DFT results

We ran transition-state theory on rev-vdW-DF2//r²SCAN+rVV10 (no better than guessing on published processes) on the initial uptake of tricarbonyl(trimethylenemethane)ruthenium with no inhibitor on bare CoSi2(111), ending in a Si-Co-Si trilayer versus amorphous SiO2 with 4.1 OH per nm² (precursor at 10 Pa) (remark: this method missed its lab check on sticking probabilities; first steps on ideal surfaces, not a film's selectivity; one patch of a glass that a learned potential made; the reference surface relaxed to a lower form; the slab has a lower form; this approach missed its lab check on selectivity; uptake on CoSi2(111) may be too high) and found that its log10 of the uptake rate on CoSi2(111) over that on SiO2 (150 °C) is 8.7.